Simulation summary

Compound, Space group, Method, net magnetic moment μ [μ_B/atom]
MnMgRbCl6, "C2, no. 5", GGA-PBEsol, 0.4